[r²SCAN+rVV10] Tl5I6 in C2/m: mean Bader atomic volume of thallium = 31.5 Å³, mean Bader atomic volume of iodine = 49.7 Å³